r2SCAN predicts that BaPtZn (P6₃/mmc) (+2% strain along the [112̄0] axis, no transverse cell relaxation) has an electronic DOS in a window of about ±0.2 eV centered on the Fermi energy of 0.406 states/eV per atom, an elastic strain energy of 2.965 meV/atom and a uniaxial tensile stress (negative in compression) of 1.837 GPa. r2SCAN gives TlSbF₆ (thallium(I) hexafluoroantimonate) (R3̄) (remark: without LO-TO splitting) a highest Γ-point phonon frequency of 629 1/cm. r2SCAN gives Cd₂STe (Pmn2₁) (P = 0.5 GPa) a lowest zone-center optical phonon frequency (negative if imaginary) of 32.33 1/cm. r2SCAN gives Zr₂FeIn (P4/mmm) (remark: doubtful: it relaxed to a cell whose proportions differ from the given one's by over 8%) a volume per atom of 20 Å^3/atom. HSE06 predicts that ZrAgAl (P6̄m2) (+1.5% strain along the [0001] axis, no transverse cell relaxation) (remark: without LO-TO splitting) has a highest Γ-point phonon frequency of 301 1/cm. LAK gives ScAgZnSn (Pmmm) an electronic DOS in a window of about ±0.2 eV centered on the Fermi energy of 0.451 states/eV per atom and a mean carrier speed at the Fermi energy of 6.526 10⁵ m/s. rVV10 gives TiMoS₃Se (Cm) (using the TiZrS₃Se cell parameters) a net magnetization of 0.3 Bohr magnetons per atom. PBEsol gives K2MgI4 (I4/mmm) a stiffness matrix element C33 of 27.75 GPa, a stiffness matrix element C44 of 3.34 GPa and a polycrystalline longitudinal sound velocity of 2.517 km/s. r2SCAN gives Zr4GaC2P (P-6m2) a heat of formation of -1.1 eV atom⁻¹. HSE06 gives Cr2Mn (Cmcm) (+1.6% biaxial strain in the (010) plane) a volume per atom of 11 Å^3/atom. MACE-MPA-0+D3(BJ) (machine-learned potential) predicts that Li3TaSSe3 (R3m) has a volume per atom of 28 Å^3/atom. PET-OMAD-S (machine-learned potential) gives In₃Ga (Pm3̄m) a shear modulus (VRH average) of 6.49 GPa, an E_Hill of 18.61 GPa, a stiffness matrix element C11 of 49.33 GPa, a stiffness matrix element C12 of 44.80 GPa, a stiffness matrix element C44 of 12.70 GPa and a Poisson's ratio (Voigt–Reuss–Hill average) of 0.433.